{"formula": "CdCuMgRhSb2", "sg": "Cc", "case": "(10-1) slab", "xc": "r2SCAN+rVV10", "specific surface energy [J m⁻²]": 1.08}